DFT results

formula  system  theory  remark  initial-state O 1s binding-energy shift (relative to its element's mean in the defect-free film) [eV]  initial-state O 1s binding-energy shift (relative to the same atom without the defect) [eV]
amorphous InGaZnO4 of low density (5.53 g/cm³)  O atom (bonded to 3 In; 2.88 Å from the defect) at interstitial H (charge -1; as H on metal; nearest metals In at 1.8 Å, In at 2.3 Å, Ga at 3.2 Å, Zn at 3.5 Å and Ga at 3.5 Å)  r2SCAN  not checked against measurements; a learned potential made the glass; usually not the lowest form at this charge; without the cell's charged background, about 0.2 eV higher per unit of positive charge; with the core hole its sign may differ  -0.61  -0.32